Calculations on Pd3 W1 (I4/mmm, #139) (ε_[110] = +1%, uniaxial) with PET-OMAD-S (machine-learned potential) yield a lowest optical phonon at the zone centre (negative if imaginary) of 122.9 cm⁻¹.